With r2SCAN, we obtain for Ta2Pd2C in No. 164 a G-modulus of 53 GPa and an elastic modulus (E) of 145 GPa.

With r2SCAN+rVV10, we obtain for ordered Mg0.75Cd0.25S in No. 65 a G-modulus of 52 GPa and an elastic modulus (E) of 129 GPa.